Ga2AlInAs2Sb2 (space group Cm, monoclinic)
functional: PET-OMat-S (machine-learned potential)
longitudinal wave velocity of the polycrystalline aggregate: 4.162 km s⁻¹
speed of sound (shear waves, polycrystal): 2.376 km s⁻¹
Debye temperature from elastic constants: 258.1 K

NiTiHfSi2 (space group Pmc21, orthorhombic)
functional: HSE06
longitudinal wave velocity of the polycrystalline aggregate: 6.358 km s⁻¹
speed of sound (shear waves, polycrystal): 3.703 km s⁻¹
Debye temperature from elastic constants: 500.2 K

Sr3BaSe3Te (space group Immm, orthorhombic)
functional: PBEsol
longitudinal wave velocity of the polycrystalline aggregate: 3.932 km s⁻¹
speed of sound (shear waves, polycrystal): 2.277 km s⁻¹
Debye temperature from elastic constants: 234.5 K

Cu2PtCo (space group P4mm, tetragonal)
functional: r2SCAN
longitudinal wave velocity of the polycrystalline aggregate: 4.709 km s⁻¹
speed of sound (shear waves, polycrystal): 2.370 km s⁻¹
Debye temperature from elastic constants: 341.4 K